According to r2SCAN meta-GGA, CuPt-ordered In2PAs (R3m) has an a-axis lattice constant of 4.246 angstrom, a length of lattice vector c of 20.82 angstrom, a ρ_calc of 5.142 g cm⁻³, an average nearest-neighbour interatomic distance of 2.581 angstrom and a min. internuclear distance of 2.560 angstrom.

According to GGA-PBEsol, GdCo2B2C (I4/mmm) has an a-axis lattice constant of 3.523 angstrom, a length of lattice vector c of 10.18 angstrom, a ρ_calc of 8.118 g cm⁻³, an average nearest-neighbour interatomic distance of 1.850 angstrom and a min. internuclear distance of 1.507 angstrom. As measured, it has a = 3.549, c = 10.491 Å (298 K).

According to r2SCAN meta-GGA, orthorhombic NiSbO2 (C2221) has an a-axis lattice constant of 5.171 angstrom, a b of 8.566 angstrom and a length of lattice vector c of 4.924 angstrom.

At the GGA-PBEsol level, tetragonal Fe4Pt2Pd (I4mm) shows an a-axis lattice constant of 2.784 angstrom, a length of lattice vector c of 23.23 angstrom, a ρ_calc of 13.28 g cm⁻³, an average nearest-neighbour interatomic distance of 2.523 angstrom and a mean nearest-neighbour (NN) distance of palladium for a coordination number of 13 of 2.746 angstrom.

At the r2SCAN+D3(BJ) level, Se substituting for Br in CuAs7PS7Br (P21/c) (1 in 4) shows an a-axis lattice constant of 9.569 angstrom, a b of 13.38 angstrom, a length of lattice vector c of 13.69 angstrom, an average distance from the dopant site to its nearest neighbor of 2.407 angstrom and a change in cell volume per atom of -0.854 %.

At the r2SCAN meta-GGA level, V substituting for Sc (next to 3 Se) in Sc7Co2Se2 (Imm2) (1 in 21) shows an a-axis lattice constant of 3.548 angstrom, a b of 13.94 angstrom, a length of lattice vector c of 8.565 angstrom, a mean distance between the dopant and its 3 nearest neighbours of 2.793 angstrom and a change in cell volume per atom of -0.957 %.

According to r2SCAN meta-GGA, Mg_Al in Ta2AlC MAX phase (site fraction 1/8) has an a-axis lattice constant of 3.076 angstrom, a length of lattice vector c of 14.05 angstrom, a mean distance between the dopant and its 12 nearest neighbours of 2.991 angstrom and a change in cell volume per atom of 0.809 %.

According to r2SCAN meta-GGA, cubic MgRuIrGe (F-43m) has an a-axis lattice constant of 6.056 angstrom, a ρ_calc of 11.67 g cm⁻³, an average nearest-neighbour interatomic distance of 2.622 angstrom and a min. internuclear distance of 2.622 angstrom.

At the r2SCAN meta-GGA level, Cr substituting for Hg in zinc-blende HgSe (F-43m) (1 in 16) shows an a-axis lattice constant of 6.160 angstrom, a mean distance between the dopant and its 4 nearest neighbours of 2.501 angstrom and a change in cell volume per atom of -1.144 %.

According to r2SCAN meta-GGA, Au_Cu in orthorhombic CaCu2O3 (Pmmn) (site fraction 1/16) has an a-axis lattice constant of 4.164 angstrom, a b of 9.973 angstrom, a length of lattice vector c of 3.576 angstrom, a mean distance between the dopant and its 4 nearest neighbours of 2.064 angstrom and a change in cell volume per atom of 1.403 %.

At the r2SCAN meta-GGA level, Be_Si (site 3 of 3) in 6H-SiC (site fraction 1/24) shows an a-axis lattice constant of 3.074 angstrom, a length of lattice vector c of 15.12 angstrom, a mean distance between the dopant and its 4 nearest neighbours of 1.916 angstrom and a change in cell volume per atom of -0.206 %.

According to HSE06 hybrid DFT, tetragonal La2TiN2S2 (I4/mmm) has an a-axis lattice constant of 4.067 angstrom, a length of lattice vector c of 14.70 angstrom, a ρ_calc of 5.708 g cm⁻³, an average nearest-neighbour interatomic distance of 2.361 angstrom and a mean nearest-neighbour distance of S of 2.545 angstrom.